| Crystal | Case | Theory | d_min(Mg-Ru) at the Mg solute [Å] | Bader charge of the Mg solute [e] | Voronoi volume V_V of solute Mg [Å³] |
|---|---|---|---|---|---|
| Mg at the (11-22)[1-100] symmetric tilt grain boundary of hcp Ru | lowest-energy site, one solute atom per 0.95 nm² | DFT (r2SCAN) | 2.66 | 1.59 | 14.9 |